boron impurity at the Σ5 (210)[001] symmetric tilt boundary in fcc rhodium, interstitial dopant, areal concentration 3.1×10¹⁸ m⁻²; r2SCAN meta-GGA; shortest B-Rh distance 2.05 Å; Bader charge of the B solute 0.24 e; expansion normal to the boundary, relative to the clean one 0.17 Å